Relaxed structures from a DFT study of the aqueous equilibrium [Zr(C6H5O7)(OH)(H2O)4] ⇌ [Zr(C6H5O7)(OH)2(H2O)2]⁻ + H2O + H⁺; ligand, in any protonation state: citrate

They can include metastable forms and fragments. Learned potentials proposed many of the starting structures.

A dissolved species (6 C, 9 H, 10 O and 1 Zr atoms, charge -1, singlet), relaxed in B3LYP-D4 in a continuum of water:
26
pbc="F F F"
Zr 0.39 -1.958 0.06
O -0.776 -0.205 -0.033
C -0.14 0.993 0.375
C -0.096 1.068 1.914
C 0.52 -0.113 2.661
O 0.818 0.021 3.853
O 0.681 -1.241 2.036
C -0.913 2.206 -0.176
C -1.176 2.157 -1.669
O -1.402 0.955 -2.18
O -1.222 3.154 -2.374
C 1.321 0.965 -0.174
O 1.744 -0.216 -0.458
O 1.984 2.004 -0.279
H -1.136 1.143 2.276
H 0.419 1.982 2.24
H -1.903 2.23 0.312
H -0.401 3.145 0.064
O 0.01 -2.019 -2.192
O -1.026 -3.308 0.406
O 2.044 -3.079 -0.055
H -1.26 0.271 -1.433
H 0.409 -2.73 -2.72
H 0.128 -1.197 -2.697
H -1.988 -3.356 0.477
H 2.971 -2.874 -0.233

A dissolved species (6 C, 11 H, 11 O and 1 Zr atoms, charge -1, singlet), relaxed in B3LYP-D4 in a continuum of water:
29
pbc="F F F"
Zr -1.068 1.5 1.153
O 0.13 -0.201 0.552
C 0.035 -0.734 -0.758
C 1.431 -1.146 -1.278
C 2.531 -0.127 -1.062
O 3.411 0.101 -1.874
O 2.521 0.49 0.118
C -0.916 -1.957 -0.754
C -0.636 -2.988 0.326
O -0.201 -2.523 1.488
O -0.843 -4.181 0.168
C -0.623 0.333 -1.674
O -1.218 1.28 -1.037
O -0.59 0.22 -2.903
H 1.382 -1.4 -2.343
H 1.756 -2.05 -0.734
H -1.944 -1.603 -0.563
H -0.911 -2.458 -1.729
O -2.106 3.213 0.973
O -0.078 1.634 2.905
O -2.608 0.342 1.735
O 0.785 2.832 0.393
H -2.517 -0.605 1.911
H -2.354 3.744 0.206
H 1.589 2.32 0.186
H 0.834 1.916 3.051
H -0.035 -1.527 1.381
H 1.651 0.237 0.577
H 0.591 3.339 -0.411

A dissolved species (6 C, 9 H, 10 O and 1 Zr atoms, charge -1, singlet), relaxed in B3LYP-D4 in a continuum of water:
26
pbc="F F F"
Zr 2.212 -0.394 1.14
O 0.26 0.918 0.673
C -0.605 0.291 -0.295
C -1.467 -0.729 0.464
C -0.751 -1.792 1.296
O 0.517 -1.683 1.488
O -1.427 -2.712 1.774
C -1.476 1.398 -0.925
C -2.702 0.992 -1.73
O -2.553 0.085 -2.675
O -3.789 1.521 -1.544
C 0.301 -0.433 -1.329
O 1.479 -0.707 -0.947
O -0.161 -0.735 -2.448
H -2.123 -0.173 1.153
H -2.125 -1.255 -0.243
H -1.831 2.037 -0.107
H -0.843 2.015 -1.587
O 2.155 0.292 3.018
O 3.267 1.128 0.349
O 3.567 -1.859 1.202
H 0.556 1.786 0.348
H -1.598 -0.281 -2.678
H 1.484 0.818 3.474
H 3.258 1.411 -0.575
H 4.395 -1.939 0.708

A dissolved species (6 C, 11 H, 11 O and 1 Zr atoms, charge -1, singlet), relaxed in B3LYP-D4 in a continuum of water:
29
pbc="F F F"
Zr -1.683 0.093 0.371
O 0.421 0.371 0.389
C 1.192 -0.608 -0.272
C 1.179 -0.344 -1.794
C -0.192 -0.278 -2.462
O -1.244 -0.089 -1.729
O -0.262 -0.376 -3.694
C 2.634 -0.585 0.277
C 3.254 0.798 0.368
O 4.457 0.993 0.24
O 2.431 1.794 0.65
C 0.54 -1.989 -0.012
O -0.695 -1.921 0.334
O 1.173 -3.041 -0.174
H 1.658 0.633 -1.983
H 1.778 -1.098 -2.323
H 2.623 -0.973 1.311
H 3.297 -1.231 -0.31
O -1.138 -0.31 2.632
O -1.836 1.986 1.082
O -3.453 1.093 -0.846
O -3.251 -1.097 0.94
H -1.249 2.299 1.785
H -1.817 -0.04 3.271
H -3.289 1.038 -1.803
H -4.135 -0.713 0.851
H -3.539 2.04 -0.645
H 1.473 1.405 0.641
H -0.325 0.147 2.905

A dissolved species (6 C, 9 H, 10 O and 1 Zr atoms, charge -1, singlet), relaxed in B3LYP-D4 in a continuum of water:
26
pbc="F F F"
Zr 0.162 0.437 1.944
O -0.384 0.702 -0.075
C -0.398 -0.464 -0.879
C -1.681 -1.274 -0.606
C -1.983 -1.653 0.842
O -1.36 -1.032 1.8
O -2.838 -2.515 1.07
C -0.347 -0.071 -2.367
C 0.778 0.882 -2.726
O 1.092 1.783 -1.806
O 1.349 0.867 -3.807
C 0.842 -1.325 -0.484
O 1.31 -1.055 0.683
O 1.28 -2.2 -1.241
H -2.538 -0.666 -0.943
H -1.69 -2.194 -1.207
H -0.281 -0.957 -3.009
H -1.286 0.453 -2.614
O 1.134 -0.346 3.507
O -0.865 1.926 2.767
O 1.884 1.837 1.393
H -1.418 2.667 2.488
H 1.78 -1.057 3.608
H 2.557 2.036 2.065
H 0.537 1.576 -0.972
H 2.365 1.64 0.571

A dissolved species (6 C, 9 H, 10 O and 1 Zr atoms, charge -1, singlet), relaxed in B3LYP-D4 in a continuum of water:
26
pbc="F F F"
Zr -0.654 1.215 -1.915
O 0.206 0.854 0.245
C -0.036 -0.488 0.719
C -1.463 -0.548 1.275
C -2.604 -0.149 0.343
O -2.325 0.49 -0.739
O -3.764 -0.426 0.68
C 0.958 -0.836 1.834
C 2.397 -0.667 1.423
O 2.769 0.178 0.619
O 3.233 -1.491 2.036
C 0.104 -1.458 -0.493
O -0.07 -0.915 -1.641
O 0.334 -2.655 -0.297
H -1.663 -1.562 1.649
H -1.519 0.128 2.145
H 0.792 -0.153 2.684
H 0.781 -1.856 2.194
O -1.42 0.851 -3.73
O 1.233 1.718 -2.383
O -1.318 3.076 -1.514
H 1.186 0.97 0.22
H 4.153 -1.296 1.77
H -1.292 0.062 -4.275
H 2.059 1.646 -1.887
H -2.077 3.312 -0.963

A dissolved species (6 C, 11 H, 11 O and 1 Zr atoms, charge -1, singlet), relaxed in B3LYP-D4 in a continuum of water:
29
pbc="F F F"
Zr -1.311 -0.781 0.729
O 0.648 -0.375 0.163
C 0.924 0.908 -0.368
C 0.539 0.958 -1.86
C -0.908 0.601 -2.195
O -1.635 0.027 -1.301
O -1.332 0.86 -3.334
C 2.423 1.221 -0.179
C 3.366 0.131 -0.656
O 2.95 -1.118 -0.508
O 4.476 0.368 -1.111
C 0.064 1.943 0.404
O -0.931 1.432 1.034
O 0.333 3.152 0.359
H 1.172 0.244 -2.414
H 0.751 1.954 -2.276
H 2.697 2.16 -0.672
H 2.626 1.339 0.9
O -1.803 -0.781 2.702
O 0.026 -2.449 1.729
O -3.461 0.109 0.642
O -2.092 -2.456 -0.131
H -2.07 -3.293 0.355
H -2.415 -0.131 3.076
H 0.978 -2.348 1.563
H -4.154 -0.393 1.103
H -3.773 0.227 -0.271
H -0.074 -2.426 2.695
H 1.986 -1.083 -0.176

A dissolved species (6 C, 9 H, 10 O and 1 Zr atoms, charge -1, singlet), relaxed in B3LYP-D4 in a continuum of water:
26
pbc="F F F"
Zr -0.615 0.221 -1.976
O -0.599 -0.553 0.164
C 0.17 0.291 1.04
C -0.711 1.473 1.461
C -1.362 2.298 0.351
O -1.354 1.834 -0.865
O -1.906 3.366 0.638
C 0.619 -0.542 2.248
C 1.309 -1.857 1.856
O 2.206 -2.319 2.588
O 0.881 -2.428 0.789
C 1.402 0.816 0.245
O 1.278 0.754 -1.037
O 2.38 1.276 0.834
H -1.538 1.082 2.077
H -0.137 2.159 2.1
H 1.277 0.051 2.893
H -0.275 -0.809 2.836
O -2.271 -0.802 -2.327
O -0.224 1.083 -3.708
O 0.631 -1.657 -2.306
H -0.135 -1.477 0.271
H -2.773 -1.485 -1.862
H 0.465 1.642 -4.089
H 0.179 -2.421 -2.702
H 1.101 -1.996 -1.52

A dissolved species with 12 outer waters (6 C, 35 H, 23 O and 1 Zr atoms, charge -1, singlet), relaxed in B3LYP-D4 in a continuum of water:
65
pbc="F F F"
Zr -0.371 -0.806 0.25
O 1.652 -0.381 0.051
C 2.052 0.96 -0.146
C 1.922 1.333 -1.636
C 0.553 1.08 -2.251
O -0.318 0.41 -1.608
O 0.324 1.531 -3.399
C 3.505 1.131 0.343
C 4.471 0.07 -0.15
O 3.979 -1.138 -0.354
O 5.668 0.288 -0.307
C 1.109 1.864 0.682
O 0.025 1.285 1.053
O 1.406 3.044 0.913
H 2.645 0.738 -2.22
H 2.186 2.389 -1.793
H 3.898 2.119 0.075
H 3.523 1.054 1.443
O -0.922 -1.191 2.165
O 0.745 -2.793 0.488
O -2.433 0.224 0.14
O -1.443 -2.146 -0.94
H -0.943 -2.867 -1.348
H -0.85 -0.629 2.969
H 1.568 -2.754 1.046
H -3.049 -0.182 0.802
H -2.853 0.077 -0.744
H 0.146 -3.428 0.95
H 2.961 -1.081 -0.214
O -3.694 -3.25 0.175
H -4.398 -2.996 -0.461
H -2.867 -2.884 -0.23
O -1.173 -3.93 2.127
H -1.189 -2.959 2.311
H -1.997 -4.096 1.643
O -3.278 -0.706 -2.298
H -2.897 -0.201 -3.057
H -2.567 -1.326 -1.991
O -2.163 0.802 -4.324
H -2.016 0.319 -5.15
H -1.259 1.059 -4.01
O -3.717 -1.225 2.059
H -3.83 -1.996 1.451
H -2.768 -1.286 2.308
O -0.391 4.759 2.182
H 0.269 4.192 1.721
H -1.059 4.105 2.468
O 6.697 2.862 0.058
H 6.344 1.953 -0.067
H 7.654 2.772 -0.058
O -1.837 2.366 2.711
H -2.72 2.194 2.349
H -1.206 2.003 2.039
O -0.907 0.432 4.432
H -1.58 0.112 5.051
H -1.336 1.175 3.944
O -5.478 -2.241 -1.775
H -4.767 -1.616 -2.06
H -6.16 -1.68 -1.376
O 2.983 -2.795 2.021
H 3.676 -2.353 1.503
H 2.862 -2.226 2.798
O 2.236 2.926 -4.799
H 1.548 2.428 -4.296
H 1.828 3.107 -5.659

A dissolved species with 12 outer waters (6 C, 35 H, 23 O and 1 Zr atoms, charge -1, singlet), relaxed in B3LYP-D4 in a continuum of water:
65
pbc="F F F"
Zr -0.104 -0.533 1.047
O 1.721 0.023 0.188
C 1.736 1.158 -0.653
C 1.25 0.786 -2.072
C -0.178 0.269 -2.107
O -0.621 -0.368 -1.093
O -0.891 0.471 -3.117
C 3.16 1.75 -0.689
C 4.256 0.737 -0.972
O 4.073 -0.478 -0.478
O 5.281 1.021 -1.576
C 0.749 2.189 -0.058
O -0.02 1.71 0.849
O 0.686 3.357 -0.473
H 1.896 -0.02 -2.459
H 1.344 1.643 -2.748
H 3.233 2.562 -1.421
H 3.393 2.171 0.304
O -0.55 -0.184 3.024
O 1.469 -1.677 2.178
O -2.305 0.138 0.95
O -0.762 -2.465 0.621
H -0.548 -3.13 1.293
H -1.321 0.361 3.233
H 2.174 -2.233 1.73
H -3.001 -0.496 1.28
H -2.609 0.465 0.058
H 1.147 -2.153 2.978
H 3.131 -0.508 -0.077
O 3.394 -3.118 1.084
H 3.094 -3.691 0.329
H 4.057 -2.523 0.699
O 0.235 -3.474 -1.697
H -0.15 -3.093 -0.864
H -0.459 -4.047 -2.057
O 0.099 -2.359 4.455
H -0.568 -3.049 4.324
H -0.296 -1.538 4.057
O 2.55 -4.672 -0.973
H 2.359 -5.576 -0.681
H 1.675 -4.298 -1.257
O -3.017 2.694 2.069
H -2.81 1.782 1.778
H -2.226 2.954 2.589
O -4.213 -1.585 1.692
H -3.959 -2.271 1.022
H -4.048 -1.998 2.553
O -0.368 2.616 -4.724
H -1.24 2.996 -4.91
H -0.553 1.82 -4.165
O -0.473 3.251 3.106
H -0.229 2.709 2.322
H -0.227 2.704 3.867
O -2.222 3.743 -0.433
H -1.244 3.71 -0.417
H -2.495 3.474 0.475
O -3.14 1.286 -1.375
H -2.807 2.189 -1.154
H -2.543 0.967 -2.079
O -3.201 -3.155 -0.274
H -3.263 -4.118 -0.198
H -2.274 -2.928 0.016
O 1.133 4.337 -3.079
H 1.038 3.958 -2.181
H 0.602 3.741 -3.654

A dissolved species with 12 outer waters (6 C, 33 H, 22 O and 1 Zr atoms, charge -1, singlet), relaxed in B3LYP-D4 in a continuum of water:
62
pbc="F F F"
Zr -0.074 -0.935 0.275
O -1.57 0.484 -0.213
C -1.358 1.821 0.216
C -1.744 1.963 1.701
C -1.118 0.955 2.657
O -1.316 1.072 3.879
O -0.411 -0.007 2.175
C -2.212 2.776 -0.64
C -2.003 2.633 -2.135
O -1.773 1.4 -2.58
O -2.071 3.569 -2.915
C 0.155 2.137 0.031
O 0.903 1.1 -0.088
O 0.555 3.31 0.02
H -2.836 1.844 1.786
H -1.508 2.974 2.065
H -3.274 2.546 -0.449
H -2.039 3.82 -0.357
O 0.067 -1.504 -1.829
O -1.113 -2.522 0.857
O 1.831 -1.425 0.852
H -1.706 0.783 -1.779
H -0.688 -2.02 -2.263
H 0.371 -0.819 -2.509
H -1.488 -2.737 1.749
H 2.532 -0.76 0.921
O -4.174 -0.315 -0.182
H -3.239 0.011 -0.166
H -4.587 0.157 -0.92
O -2.187 -2.962 3.32
H -1.616 -2.449 3.95
H -2.145 -3.879 3.629
O -3.37 -2.926 -0.666
H -2.561 -2.859 -0.102
H -3.786 -2.039 -0.552
O -0.524 -1.468 4.905
H -0.748 -0.56 4.6
H 0.3 -1.702 4.416
O 2.859 1.209 -2.024
H 2.267 1.103 -1.245
H 3.483 0.442 -1.999
O 2.688 -2.912 -1.308
H 1.897 -2.715 -1.84
H 2.462 -2.483 -0.448
O 0.785 0.319 -3.569
H 0.05 0.944 -3.435
H 1.564 0.726 -3.112
O 3.176 3.707 -0.785
H 2.251 3.617 -0.452
H 3.285 2.894 -1.325
O 4.518 -0.987 -2.016
H 3.893 -1.731 -1.826
H 4.868 -1.17 -2.901
O -1.911 -2.826 -2.918
H -2.547 -2.873 -2.15
H -2.351 -2.275 -3.584
O 1.749 -2.287 3.492
H 1.771 -3.255 3.474
H 1.759 -2.016 2.541
O 4.811 3.355 1.398
H 4.974 4.24 1.757
H 4.222 3.506 0.616

A dissolved species with 12 outer waters (6 C, 33 H, 22 O and 1 Zr atoms, charge -1, singlet), relaxed in B3LYP-D4 in a continuum of water:
62
pbc="F F F"
Zr 0.314 -0.805 0.224
O -1.022 0.835 -0.099
C -0.624 2.095 0.42
C -0.913 2.17 1.934
C -0.484 0.971 2.769
O -0.739 0.963 3.985
O 0.122 -0.014 2.195
C -1.4 3.207 -0.308
C -1.247 3.172 -1.813
O -1.132 1.966 -2.362
O -1.236 4.173 -2.515
C 0.913 2.236 0.185
O 1.514 1.12 -0.01
O 1.47 3.342 0.219
H -1.997 2.283 2.082
H -0.444 3.067 2.368
H -2.472 3.064 -0.095
H -1.116 4.201 0.056
O 0.451 -1.157 -1.918
O -1.001 -2.262 0.508
O 2.091 -1.742 0.7
H -1.131 1.278 -1.608
H 0.297 -2.101 -2.253
H 1.299 -0.85 -2.369
H -1.695 -2.331 1.207
H 2.239 -2.64 0.361
O -3.477 0.036 0.904
H -2.609 0.316 0.527
H -3.256 -0.676 1.54
O -0.832 -1.811 4.518
H -0.746 -0.833 4.452
H -0.007 -2.15 4.098
O 0.289 -3.61 -2.789
H 1.203 -3.594 -3.159
H 0.336 -4.097 -1.932
O 2.707 -0.397 -3.038
H 3.252 -0.262 -2.222
H 2.407 0.5 -3.324
O 1.566 -2.706 3.34
H 1.627 -3.667 3.239
H 1.757 -2.347 2.442
O -4.659 2.187 2.121
H -5.602 2.107 1.916
H -4.24 1.402 1.688
O 2.763 -3.065 -3.917
H 2.811 -2.114 -3.672
H 3.555 -3.464 -3.527
O 1.569 2.026 -3.603
H 1.478 2.296 -4.529
H 0.653 1.945 -3.275
O 3.934 -0.074 -0.581
H 3.328 0.672 -0.393
H 3.455 -0.801 -0.119
O -2.741 -2.12 2.603
H -3.363 -2.818 2.855
H -2.086 -2.048 3.349
O 0.891 5.733 -1.16
H 0.128 5.465 -1.701
H 1.08 4.929 -0.632
O 0.114 -4.65 -0.236
H -0.292 -3.813 0.107
H 0.95 -4.736 0.246

A dissolved species with 12 outer waters (6 C, 37 H, 24 O and 1 Zr atoms, charge -1, singlet), relaxed in B3LYP-D4 in a continuum of water:
68
pbc="F F F"
Zr -0.424 -0.005 0.937
O 1.468 0.416 0.171
C 1.65 1.585 -0.603
C 1.149 1.341 -2.047
C -0.344 1.058 -2.128
O -0.868 0.314 -1.209
O -1.023 1.536 -3.05
C 3.138 1.992 -0.583
C 4.1 0.851 -0.845
O 3.746 -0.329 -0.364
O 5.172 0.999 -1.418
C 0.772 2.694 0.016
O -0.137 2.242 0.8
O 0.914 3.886 -0.292
H 1.678 0.459 -2.447
H 1.385 2.201 -2.685
H 3.339 2.8 -1.295
H 3.389 2.362 0.426
O -0.444 0.406 2.965
O 0.886 -1.651 1.792
O -2.464 0.922 1.004
O -1.476 -1.774 0.567
H -1.275 -2.463 1.219
H -0.761 1.28 3.236
H 1.31 -2.287 1.141
H -3.246 0.438 1.389
H -2.752 1.505 0.248
H 1.568 -1.325 2.423
H 2.772 -0.245 -0.015
O -0.491 -3.294 -1.495
H -0.901 -2.694 -0.825
H -0.765 -2.929 -2.366
O -1.731 3.812 2.4
H -2.538 3.292 2.533
H -1.148 3.221 1.868
O 2.107 -0.166 3.747
H 1.174 0.151 3.636
H 2.139 -0.563 4.629
O -2.423 -1.211 4.019
H -1.673 -0.672 3.663
H -2.128 -2.13 3.94
O -3.248 -0.695 -2.303
H -2.484 -0.262 -1.86
H -3.641 -1.256 -1.599
O -3.075 2.566 -1.051
H -2.575 2.213 -1.81
H -2.617 3.411 -0.823
O -1.519 -2.169 -3.841
H -2.229 -1.673 -3.359
H -1.989 -2.819 -4.385
O 4.187 -2.87 -1.372
H 4.065 -1.928 -1.124
H 3.95 -2.914 -2.311
O -4.017 -2.156 -0.038
H -3.042 -2.072 0.19
H -4.191 -3.107 -0.104
O 1.781 -3.425 0.03
H 2.618 -3.277 -0.462
H 1.063 -3.393 -0.647
O -1.757 4.897 -0.242
H -0.81 4.656 -0.337
H -1.919 4.73 0.711
O 6.791 -1.332 -1.688
H 6.252 -0.518 -1.587
H 6.135 -2.047 -1.61
O -4.389 -0.516 2.177
H -4.424 -1.213 1.485
H -3.76 -0.857 2.857

A dissolved species with 12 outer waters (6 C, 37 H, 24 O and 1 Zr atoms, charge -1, singlet), relaxed in B3LYP-D4 in a continuum of water:
68
pbc="F F F"
Zr -0.543 0.05 0.685
O 1.42 0.375 -0.036
C 1.741 1.659 -0.522
C 1.167 1.871 -1.945
C -0.341 1.749 -2.043
O -0.961 1.001 -1.22
O -0.964 2.367 -2.942
C 3.274 1.827 -0.521
C 4.033 0.674 -1.157
O 3.499 -0.528 -1.021
O 5.107 0.826 -1.726
C 1.066 2.686 0.415
O 0.09 2.208 1.085
O 1.436 3.874 0.454
H 1.586 1.096 -2.61
H 1.475 2.846 -2.343
H 3.577 2.76 -1.009
H 3.621 1.87 0.526
O -0.738 0.194 2.772
O 0.617 -1.685 1.595
O -2.486 1.405 0.974
O -2.14 -1.315 0.545
H -2.564 -1.528 1.394
H -1.107 1.035 3.079
H 1.212 -2.227 1.029
H -3.251 0.811 1.024
H -2.686 2.018 0.218
H 1.11 -1.456 2.426
H 2.577 -0.4 -0.568
O -0.182 -1.673 -1.077
H -1 -2.164 -0.882
H -0.252 -1.397 -2.033
O -0.427 -1.042 -3.672
H -1.314 -0.605 -3.755
H -0.484 -1.844 -4.212
O 0.814 -5.074 1.653
H 1.191 -4.501 0.951
H 0.378 -5.797 1.177
O -0.724 -4.107 3.79
H -0.235 -4.348 2.972
H -1.295 -3.335 3.568
O 0.293 4.142 -4.629
H -0.15 3.49 -4.035
H -0.268 4.175 -5.418
O -2.327 -1.87 3.423
H -1.746 -1.071 3.286
H -2.882 -1.664 4.189
O -2.81 0.318 -3.686
H -3.204 -0.021 -2.846
H -2.35 1.145 -3.433
O -3.917 -0.699 -1.364
H -3.266 -0.952 -0.646
H -4.416 -1.508 -1.549
O 1.529 -0.743 3.937
H 0.678 -0.278 3.743
H 1.308 -1.456 4.582
O -3.087 3.136 -1.07
H -3.992 2.998 -1.387
H -2.515 2.896 -1.827
O 0.975 -2.92 5.55
H 0.353 -3.397 4.939
H 0.459 -2.745 6.351
O 1.835 -3.288 -0.269
H 2.716 -3.008 -0.561
H 1.187 -2.76 -0.795
O 2.673 5.31 -1.561
H 3.345 5.843 -1.112
H 2.283 4.752 -0.847
